Computed values

According to MACE-MPA-0 (machine-learned potential), TaCu2Al5 (I4/mmm) has an energy of formation of -0.24 eV per atom. At the MS-PBEl level, BaZrSe3 (I4/mcm) (remark: doubtful: it includes the strain energy of another functional's geometry) shows an energy of formation of -1.68 eV per atom. According to LDA, VCoGe (P4/nmm) has an energy of formation of -0.14 eV per atom. At the vdW-DF-cx level, Ti2SiGe (Pmmm) shows an energy of formation of -0.55 eV per atom. According to HSE06, Sc3Cu2Zn (P4/mmm) has an energy of formation of -0.32 eV per atom. According to PBEsol, Nb3Cr8Zn (P3m1) has an energy of formation of 0.05 eV per atom. At the optPBE-vdW level, PdGeS4 (P2/m) (remark: doubtful: it includes the strain energy of another functional's geometry) shows an energy of formation of -0.34 eV per atom. At the RPA@r²SCAN level, TiMoCN (R3m) shows an energy of formation of -0.76 eV per atom. At the r2SCAN level, ZnGeIn2O5 (P3m1) (remark: doubtful: it includes the strain energy of another functional's geometry) shows an energy of formation of -1.31 eV per atom. At the AM05 level, Li2CdGeS4 (I-42m) shows an energy of formation of -0.80 eV per atom. At the TM level, Mg3Sn3Se2Te4 (C2/m) (remark: doubtful: it includes the strain energy of another functional's geometry) shows an energy of formation of -0.63 eV per atom. At the RPA@PBEsol level, Pt2Ni (P-3m1) (remark: doubtful: it includes the strain energy of another functional's geometry) shows an energy of formation of -0.10 eV per atom. According to PBEsol, CdHg2Zn2Se5 (R3m) has an energy of formation of -0.43 eV per atom. According to PBEsol, Ba2SrWO6 (C2/m) has an energy of formation of -2.85 eV per atom. According to LDA, URu4B (P6/mmm) (remark: doubtful: it includes the strain energy of another functional's geometry) has an energy of formation of -0.01 eV per atom. According to PBEsol, Ba2GaSbO6 (Fm-3m) has an energy of formation of -2.32 eV per atom. According to LDA, TiWPd2Si2 (P21/m) (remark: doubtful: it includes the strain energy of another functional's geometry) has an energy of formation of -0.59 eV per atom. According to r2SCAN, Hf4MoGe3 (I4/mcm) has an energy of formation of -0.64 eV per atom. According to r2SCAN, YCr2Si2 (I4/mmm) has an energy of formation of -0.58 eV per atom. According to HSE06, PbSi3CGe3 (P3m1) (remark: doubtful: it includes the strain energy of another functional's geometry) has an energy of formation of 0.35 eV per atom. According to TM, Co2Ag2Cu3 (R3m) (remark: doubtful: it includes the strain energy of another functional's geometry) has an energy of formation of 0.24 eV per atom. At the PBEsol level, Al8GaSi (P1) shows an energy of formation of 0.03 eV per atom. According to vdW-DF2, BaLaFeHfO6 (I-4) (remark: not the ground state; doubtful: it includes the strain energy of another functional's geometry) has an energy of formation of -3.18 eV per atom. At the r2SCAN level, BaNbO3 (P63/mmc) shows an energy of formation of -3.13 eV per atom. At the vdW-DF-cx level, ZrNiSn (Cmcm) (remark: doubtful: it includes the strain energy of another functional's geometry) shows an energy of formation of -0.42 eV per atom. According to HSE06, Hf4Zr2GaBi2 (Amm2) has an energy of formation of -0.46 eV per atom. At the WC level, B5PAs2Sb2 (I-4m2) (remark: doubtful: it includes the strain energy of another functional's geometry) shows an energy of formation of 0.12 eV per atom. According to MACE-MPA-0 (machine-learned potential), Hf2NbSnS8 (P2/m) (remark: doubtful: it includes the strain energy of another functional's geometry) has an energy of formation of -1.08 eV per atom. According to PBEsol, Pd2C (I4/mcm) has an energy of formation of 0.86 eV per atom. At the RPA@r²SCAN level, CaGeS2O8 (R-3m) shows an energy of formation of -1.71 eV per atom. According to LDA, Bi2TeO6 (Cmce) (remark: doubtful: it includes the strain energy of another functional's geometry) has an energy of formation of -1.50 eV per atom. At the PET-OMAD-S (machine-learned potential) level, Li2Ta2Se3S (P3m1) shows an energy of formation of -1.13 eV per atom.